compound	symmetry	theory	result
hexagonal Er8CoGa3	P6_3mc	r2SCAN	Fermi-level DOS projected onto Er 5d orbitals (per eV per Er atom) 0.049; Fermi-level DOS projected onto Co 3d orbitals (per eV per Co atom) 0.038; Fermi-level DOS projected onto Ga 4s orbitals (per eV per Ga atom) 0.002; Fermi-level DOS projected onto Ga 4p orbitals (per eV per Ga atom) 0.024
SnIrS3	P21/m	r2SCAN+rVV10	Fermi-level DOS projected onto Sn 5s orbitals (per eV per Sn atom) 0.24; Fermi-level DOS projected onto Sn 5p orbitals (per eV per Sn atom) 0.18; Fermi-level DOS projected onto Ir 5d orbitals (per eV per Ir atom) 0.27; Fermi-level DOS projected onto S 3p orbitals (per eV per S atom) 0.22
BaZnAm2S5	I4/mcm	r2SCAN	Fermi-level DOS projected onto Ba 5d orbitals (per eV per Ba atom) 0.043; Fermi-level DOS projected onto Zn 3d orbitals (per eV per Zn atom) 0.013; Fermi-level DOS projected onto Am 6d orbitals (per eV per Am atom) 0.057; Fermi-level DOS projected onto Am 5f orbitals (per eV per Am atom) 1.88; Fermi-level DOS projected onto S 3p orbitals (per eV per S atom) 0.31
Au$_4$Ba$_3$Pd$_4$	I$\bar{4}$3m	r2SCAN	Fermi-level DOS projected onto Ba 5d orbitals (per eV per Ba atom) 0.12; Fermi-level DOS projected onto Pd 4d orbitals (per eV per Pd atom) 0.073; Fermi-level DOS projected onto Au 5d orbitals (per eV per Au atom) 0.028
ordered Ni$_3$In$_{0.2}$Al$_{0.8}$	P4/mmm	r2SCAN	Fermi-level DOS projected onto Ni 3d orbitals (per eV per Ni atom) 0.59; Fermi-level DOS projected onto In 5s orbitals (per eV per In atom) 0.11; Fermi-level DOS projected onto In 5p orbitals (per eV per In atom) 0.13; Fermi-level DOS projected onto Al 3p orbitals (per eV per Al atom) 0.13
ordered SnTe$_{0.8}$S$_{0.2}$	I4/mmm	r2SCAN+rVV10	Fermi-level DOS projected onto Sn 5s orbitals (per eV per Sn atom) 0.008; Fermi-level DOS projected onto Sn 5p orbitals (per eV per Sn atom) 0.055; Fermi-level DOS projected onto Te 5s orbitals (per eV per Te atom) 0.004; Fermi-level DOS projected onto Te 5p orbitals (per eV per Te atom) 0.020; Fermi-level DOS projected onto S 3p orbitals (per eV per S atom) 0.011
AcCe$_3$La$_2$N$_6$	C2/m	r2SCAN	Fermi-level DOS projected onto N 2p orbitals (per eV per N atom) 0.032
Zr4InC2Bi	P-6m2	r2SCAN	Fermi-level DOS projected onto Zr 4d orbitals (per eV per Zr atom) 0.37; Fermi-level DOS projected onto In 5s orbitals (per eV per In atom) 0.022; Fermi-level DOS projected onto In 5p orbitals (per eV per In atom) 0.089; Fermi-level DOS projected onto C 2p orbitals (per eV per C atom) 0.037; Fermi-level DOS projected onto Bi 6s orbitals (per eV per Bi atom) 0.015; Fermi-level DOS projected onto Bi 6p orbitals (per eV per Bi atom) 0.39